DFT results

A substitutional Pd impurity at the Cu site in CuGaTeSe in I212121, orthorhombic was studied in r²SCAN+rVV10, against HSE06's band edges, where its depth of the deepest CTL from the closest band edge equals 0.51 eV.

Within r²SCAN, against HSE06's band edges, a substitutional Li impurity at the In site in stannite CuZn2InS4 in I-42m, tetragonal is found to have a depth of the deepest CTL from the closest band edge of 0.79 eV, a defect emission peak energy of 1.12 eV and a classical energy barrier to non-radiative capture at the defect of 2.39 eV.

A substitutional Na impurity at the Ca site in BaCa2O3 in P-3m1, trigonal was studied in r²SCAN, against HSE06's band edges, where its depth of the deepest CTL from the closest band edge equals 0.82 eV and its dopant acceptor level above the VBM equals 0.82 eV.

A substitutional As impurity at the Se site in Ag2MgGeSe4 in I-4, tetragonal was studied in r²SCAN+rVV10, against HSE06's band edges, where its depth of the deepest CTL from the closest band edge equals 0.67 eV, its donor transition level below the conduction band minimum equals 1.36 eV and its dopant acceptor level above the VBM equals 0.91 eV.

Within r²SCAN, against HSE06's band edges, Cu in an interstitial position in WO3 in P21/c, monoclinic is found to have a depth of the deepest CTL from the closest band edge of 1.12 eV.

A substitutional Si impurity at the Bi site in Bi2O2S in Pnnm, orthorhombic was studied in r²SCAN, against HSE06's band edges, where its depth of the deepest CTL from the closest band edge equals 0.40 eV.

A substitutional Ni impurity at the Cu site in Cu2InAlTe4 in I-4, tetragonal was studied in r²SCAN+rVV10, against HSE06's band edges, where its depth of the deepest CTL from the closest band edge equals 0.46 eV, its donor transition level below the conduction band minimum equals 1.16 eV, its acceptor level position above E_v equals 1.09 eV, its classical energy barrier to non-radiative capture at the defect equals 1.79 eV and its E_peak of the acceptor emission equals 0.96 eV.

Within r²SCAN, against HSE06's band edges, a substitutional Si impurity at the vanadium site in LaBiV2O8 in I-4m2, tetragonal is found to have a depth of the deepest CTL from the closest band edge of 1.05 eV, an acceptor level position above E_v of 1.05 eV, a classical energy barrier to non-radiative capture at the defect of 0.67 eV and an E_peak of the acceptor emission of 1.97 eV.

Interstitial H in BeGeSb2 in I-42d was studied in r²SCAN+rVV10, against HSE06's band edges, where its depth of the deepest CTL from the closest band edge equals 0.15 eV, its donor transition level below the conduction band minimum equals 0.15 eV, its acceptor level position above E_v equals 0.36 eV and its formation energy of H_i⁺ at the VBM equals 1.70 eV.

H in an interstitial position in TbSb3S6 in P21/m, monoclinic was studied in r²SCAN+rVV10, against HSE06's band edges (remark: 4f levels left out), where its depth of the deepest CTL from the closest band edge equals 0.53 eV, its donor transition level below the conduction band minimum equals 0.53 eV and its acceptor level position above E_v equals 0.99 eV.

Within r²SCAN+rVV10, against HSE06's band edges, a substitutional P impurity at the S site in MgHgSeS in R3m, rhombohedral is found to have a depth of the deepest CTL from the closest band edge of 0.08 eV, a donor transition level below the conduction band minimum of 1.16 eV and a dopant acceptor level above the VBM of 0.08 eV.

A substitutional K impurity at the Ra site in Ra4GeSiS8 in Pmc21, orthorhombic was studied in r²SCAN+rVV10, against HSE06's band edges, where its depth of the deepest CTL from the closest band edge equals 0.66 eV, its acceptor level position above E_v equals 0.66 eV and its classical energy barrier to non-radiative capture at the defect equals 1.28 eV.